Calculated properties

compound; space group; case; functional; result; lab value
SrCrO4 (strontium chromate); I41/amd, tetragonal; -; r2SCAN; "density 3.618 g/cm³; mean distance to the nearest neighbour 1.804 Å; lattice constant a 7.559 Å; lattice constant c 6.543 Å; mean distance from the Sr site to its 8 nearest neighbours 2.582 Å"; SrCrO4 (P21/c): density 3.75 g/cm³ (powder)
In4PAs3; Pmm2; -; r2SCAN; "density 5.343 g/cm³; mean distance to the nearest neighbour 2.604 Å; lattice constant a 4.284 Å; lattice constant b 8.569 Å; lattice constant c 6.054 Å; mean distance from the In site to its 4 nearest neighbours 2.623 Å"; -
HfW2VC4; P4/mmm, tetragonal; -; r2SCAN; "density 12.74 g/cm³; mean distance to the nearest neighbour 2.186 Å; lattice constant a 4.385 Å; lattice constant c 4.372 Å; mean distance from the W site to its 6 nearest neighbours 2.190 Å"; -
ZnLa2; Cmcm; -; PBEsol; "density 6.704 g/cm³; mean distance to the nearest neighbour 3.138 Å; lattice constant a 3.724 Å; lattice constant b 16.89 Å; lattice constant c 5.405 Å; mean distance from the Zn site to its 12 nearest neighbours 3.373 Å"; -
BaBiSbO6; P312, trigonal; -; r2SCAN; "density 6.250 g/cm³; mean distance to the nearest neighbour 2.095 Å; lattice constant a 5.469 Å; lattice constant c 5.786 Å; mean distance from the Sb site to its 6 nearest neighbours 2.002 Å"; -
AgCuSb2S4; I-42m; -; PBEsol; "density 5.393 g/cm³; mean distance to the nearest neighbour 2.423 Å; lattice constant a 6.607 Å; lattice constant c 7.663 Å; mean distance from the Sb site to its 4 nearest neighbours 2.607 Å"; -
CaAl2TiO6; R-3; -; r2SCAN; "density 3.364 g/cm³; mean distance to the nearest neighbour 1.925 Å; lattice constant a 4.951 Å; lattice constant c 16.59 Å; mean distance from the Ca site to its 6 nearest neighbours 2.377 Å"; -
MgScCo2Ni2; Imm2, orthorhombic; -; r2SCAN; "density 6.306 g/cm³; mean distance to the nearest neighbour 2.522 Å; lattice constant a 4.741 Å; lattice constant b 4.913 Å; lattice constant c 6.885 Å; mean distance from Ni to its 6 nearest neighbours 2.435 Å"; -
RhAg2Ga; P4/mmm; -; r2SCAN; "density 10.38 g/cm³; mean distance to the nearest neighbour 2.687 Å; lattice constant a 3.800 Å; lattice constant c 4.303 Å; mean distance from the Ag site to its 12 nearest neighbours 2.809 Å"; -
NbNi; P4/mmm, tetragonal; -; r2SCAN; "density 8.978 g/cm³; mean distance to the nearest neighbour 2.701 Å; lattice constant a 2.718 Å; lattice constant c 3.795 Å; mean distance from the Ni site to its 12 nearest neighbours 2.707 Å"; -
Ca3Cd; Pm-3m, cubic; -; r2SCAN; "density 2.829 g/cm³; mean distance to the nearest neighbour 3.641 Å; lattice constant a 5.150 Å; mean distance from the Cd site to its 12 nearest neighbours 3.641 Å"; -
Na2LiInBr2Cl4; P1, triclinic; -; r2SCAN; "density 2.937 g/cm³; mean distance to the nearest neighbour 2.596 Å; lattice constant a 6.714 Å; lattice constant b 6.732 Å; lattice constant c 7.680 Å; mean distance from Br to its 4 nearest neighbours 2.877 Å"; -
MoSnO4; P213, cubic; (001) in-plane biaxial strain of +3%; r2SCAN; "density 4.473 g/cm³; mean distance to the nearest neighbour 1.830 Å; shortest distance from O to its first shell of neighbours 1.742 Å; longest distance from O to its first shell of neighbours 1.780 Å; strain normal to the (001) plane -0.916 %"; -
NbAu; Pmma, orthorhombic; -; r2SCAN; "density 13.90 g/cm³; mean distance to the nearest neighbour 2.858 Å; lattice constant a 4.692 Å; lattice constant b 2.858 Å; lattice constant c 5.163 Å; mean distance from the Au site to its 12 nearest neighbours 2.903 Å"; -
Na2ThAs2; P-3m1, trigonal; -; r2SCAN; "density 5.386 g/cm³; mean distance to the nearest neighbour 2.924 Å; lattice constant a 4.489 Å; lattice constant c 7.557 Å; mean distance from the As site to its 7 nearest neighbours 2.987 Å"; -
Mg2CdPd3Zn2; Immm, orthorhombic; -; r2SCAN; "density 8.118 g/cm³; mean distance to the nearest neighbour 2.689 Å; lattice constant a 3.623 Å; lattice constant b 4.132 Å; lattice constant c 16.70 Å; mean distance from Mg to its 12 nearest neighbours 2.818 Å"; -